Calculated properties

formula	system	functional	remark	result
amorphous In-Ga-Zn oxide (In:Ga:Zn = 4:2:3)	In atom (neighbours O at 2.09, 2.10, 2.11, 2.13 and 2.21 Å; nearest metal Zn at 2.97 Å; 5.12 Å from the defect) at an O vacancy holding one H (charge 0; as H on metal; the missing O was bonded to 1 In, 1 Ga and 2 Zn; nearest metals Zn at 1.8 Å, Ga at 1.9 Å, Zn at 2.1 Å, In at 2.6 Å and Zn at 3.3 Å)	HSE06 on r²SCAN geometries	not checked against measurements; a learned potential made the glass; it may ionize in a larger cell; this method's Ga and In couplings were 30 to 70% too small in two measured radicals; the isotropic part lacks core polarization; this form is never the stable one in HSE06	isotropic ¹¹⁵In hyperfine coupling 204 MHz; principal ¹¹⁵In hyperfine value (smallest in size) 202 MHz; principal ¹¹⁵In hyperfine value (middle in size) 202 MHz; principal ¹¹⁵In hyperfine value (largest in size) 209 MHz
low-density a-InGaZnO₄ (ρ = 5.24 g/cm³)	In atom (neighbours O at 2.01, 2.05, 2.18 and 2.28 Å; nearest metal Ga at 2.94 Å; 5.08 Å from the defect) at an O vacancy holding one H (charge 0; as H on metal; the missing O was bonded to 2 Ga and 1 Zn; nearest metals Ga at 1.7 Å, Zn at 2.0 Å, Ga at 2.3 Å, Zn at 3.0 Å and Zn at 3.4 Å)	HSE06 on r²SCAN geometries	not checked against measurements; a learned potential made the glass; it may ionize in a larger cell; this method's Ga and In couplings were 30 to 70% too small in two measured radicals; the isotropic part lacks core polarization; this form is never the stable one in HSE06	isotropic ¹¹⁵In hyperfine coupling 1628 MHz; principal ¹¹⁵In hyperfine value (smallest in size) 1556 MHz; principal ¹¹⁵In hyperfine value (middle in size) 1563 MHz; principal ¹¹⁵In hyperfine value (largest in size) 1764 MHz
amorphous oxide of In and Ga in the atomic ratio 1:5	In atom (neighbours O at 2.07, 2.15, 2.17 and 2.28 Å; H at 1.80 Å; nearest metal Ga at 2.95 Å; 1.8 Å from the defect) at an O vacancy holding one H (charge 0; as H on metal; the missing O was bonded to 1 In and 2 Ga; nearest metals Ga at 1.7 Å, In at 1.9 Å, Ga at 2.3 Å, Ga at 3.3 Å and In at 3.4 Å)	HSE06 on r²SCAN geometries	not checked against measurements; a learned potential made the glass; this method's Ga and In couplings were 30 to 70% too small in two measured radicals; the isotropic part lacks core polarization; this form is never the stable one in HSE06	isotropic ¹¹⁵In hyperfine coupling -349 MHz; principal ¹¹⁵In hyperfine value (smallest in size) -271 MHz; principal ¹¹⁵In hyperfine value (middle in size) -385 MHz; principal ¹¹⁵In hyperfine value (largest in size) -393 MHz
amorphous oxide of In and Zn in the atomic ratio 2:1	In atom (neighbours O at 2.02, 2.07, 2.10, 2.29 and 2.37 Å; nearest metal Zn at 2.78 Å; 2.72 Å from the defect) at an O vacancy with one H 3.6 Å away (charge 0; as H on metal; the missing O was bonded to 3 In; the metals nearest to the vacant site are In at 2.0 Å, In at 2.0 Å, In at 2.7 Å, In at 3.4 Å and In at 3.5 Å)	HSE06 on r²SCAN geometries	not checked against measurements; a learned potential made the glass; it may ionize in a larger cell; this method's Ga and In couplings were 30 to 70% too small in two measured radicals; the isotropic part lacks core polarization; this form is never the stable one in HSE06	isotropic ¹¹⁵In hyperfine coupling -36.3 MHz; principal ¹¹⁵In hyperfine value (smallest in size) -21.7 MHz; principal ¹¹⁵In hyperfine value (middle in size) -43.6 MHz; principal ¹¹⁵In hyperfine value (largest in size) -43.7 MHz
amorphous In-Ga-Zn-O (In:Ga:Zn = 2:3:1)	In atom (neighbours O at 1.99, 2.09, 2.13, 2.32 and 2.36 Å; nearest metal Zn at 3.10 Å; 4.96 Å from the defect) at an O vacancy with one H 2.3 Å away (charge 0; as H on metal; the missing O was bonded to 2 Ga and 1 Zn; the metals nearest to the vacant site are Ga at 1.6 Å, Zn at 2.6 Å, Ga at 2.9 Å, Zn at 3.4 Å and Ga at 3.4 Å)	HSE06 on r²SCAN geometries	not checked against measurements; a learned potential made the glass; this method's Ga and In couplings were 30 to 70% too small in two measured radicals; the isotropic part lacks core polarization; this form is never the stable one in HSE06	isotropic ¹¹⁵In hyperfine coupling 19.4 MHz; principal ¹¹⁵In hyperfine value (smallest in size) 19.1 MHz; principal ¹¹⁵In hyperfine value (middle in size) 19.3 MHz; principal ¹¹⁵In hyperfine value (largest in size) 19.7 MHz
amorphous In-Ga-Zn-O (In:Ga:Zn = 1:1:4)	In atom (neighbours O at 2.04, 2.06, 2.08 and 2.08 Å; nearest metal Zn at 3.10 Å; 4.53 Å from the defect) at an O vacancy holding one H (charge 0; as H on metal; the missing O was bonded to 1 Ga and 2 Zn; nearest metals Ga at 1.9 Å, Zn at 2.0 Å, Zn at 2.3 Å, In at 2.8 Å and Zn at 3.5 Å)	LAK on r²SCAN geometries	not checked against measurements; a learned potential made the glass; it may ionize in a larger cell; the isotropic part lacks core polarization; this form is never the stable one in HSE06	isotropic ¹¹⁵In hyperfine coupling 32.1 MHz; principal ¹¹⁵In hyperfine value (smallest in size) 29.8 MHz; principal ¹¹⁵In hyperfine value (middle in size) 33.0 MHz; principal ¹¹⁵In hyperfine value (largest in size) 33.5 MHz
amorphous In-Ga-Zn oxide (In:Ga:Zn = 4:1:1)	In atom (neighbours O at 2.03, 2.19, 2.24, 2.31 and 2.39 Å; nearest metal Ga at 3.26 Å; 1.79 Å from the defect) at an O vacancy with one H 4.0 Å away (charge 0; as H on metal; the missing O was bonded to 3 In and 1 Ga; the metals nearest to the vacant site are In at 1.8 Å, In at 1.9 Å, In at 2.5 Å, In at 3.3 Å and In at 3.4 Å)	HSE06 on r²SCAN geometries	not checked against measurements; a learned potential made the glass; it may ionize in a larger cell; this method's Ga and In couplings were 30 to 70% too small in two measured radicals; the isotropic part lacks core polarization; this form is never the stable one in HSE06	isotropic ¹¹⁵In hyperfine coupling 1711 MHz; principal ¹¹⁵In hyperfine value (smallest in size) 1660 MHz; principal ¹¹⁵In hyperfine value (middle in size) 1665 MHz; principal ¹¹⁵In hyperfine value (largest in size) 1809 MHz
amorphous In-Zn oxide (In:Zn = 5:1)	In atom (neighbours O at 2.08, 2.09, 2.14, 2.20 and 2.23 Å; nearest metal Zn at 2.92 Å; 2.09 Å from the defect) at an O vacancy with one H 2.6 Å away (charge 0; as H on metal; the missing O was bonded to 3 In; the metals nearest to the vacant site are In at 2.0 Å, In at 2.1 Å, In at 2.3 Å, Zn at 3.3 Å and Zn at 3.3 Å)	HSE06 on r²SCAN geometries	not checked against measurements; a learned potential made the glass; it may ionize in a larger cell; this method's Ga and In couplings were 30 to 70% too small in two measured radicals; the isotropic part lacks core polarization; this form is never the stable one in HSE06	isotropic ¹¹⁵In hyperfine coupling 172 MHz; principal ¹¹⁵In hyperfine value (smallest in size) 162 MHz; principal ¹¹⁵In hyperfine value (middle in size) 163 MHz; principal ¹¹⁵In hyperfine value (largest in size) 192 MHz
amorphous In-Ga oxide (In:Ga = 3:1)	metal with the most spin at an O vacancy holding one H (charge 0; with one electron trapped on metals)	r2SCAN	not checked against measurements; a learned potential made the glass; this method's Ga and In couplings were 30 to 70% too small in two measured radicals; the isotropic part lacks core polarization; such forms are almost never the stable ones; most sites may ionize in a larger cell	isotropic ¹¹⁵In hyperfine coupling (mean over 4 sites where that is In) 4149 MHz; isotropic ¹¹⁵In hyperfine coupling (lowest of 4 sites where that is In) 2528 MHz; isotropic ¹¹⁵In hyperfine coupling (highest of 4 sites where that is In) 6367 MHz; scatter (1σ) of the isotropic ¹¹⁵In hyperfine coupling (over 4 sites where that is In) 1606 MHz